Simulation summary

compound  system  theory  remark  (+3/+1) charge transition level above the VBM of In<sub>0.5</sub>Ga<sub>0.5</sub>As [eV]  (+2/+1) charge transition level above the VBM of In<sub>0.5</sub>Ga<sub>0.5</sub>As [eV]
near-interface As vacancy at Al<sub>2</sub>O<sub>3</sub> on As-terminated In<sub>0.5</sub>Ga<sub>0.5</sub>As(001)  3.8 Å into the In0.5Ga0.5As from interface 1, the upper As-terminated (001) face of In0.5Ga0.5As against Al2O3, at a site bonded to 2 Ga + 2 In  HISS  one site in one model; one charge is only metastable; includes a wider rearrangement of the stack; the same calculation in HSE06 missed its lab check  -0.13  -0.51